DFT results

Compound & Symmetry & Method & Remark & Energy of mixing from ScOCl and VOCl in the Pmmn structure [meV/atom] \\
\hline
orthorhombic Sc3VO4Cl4 & Fmm2 & SevenNet-l3i5 (machine-learned potential) & doubtful: it includes the strain energy of another functional's geometry & 4.551 \\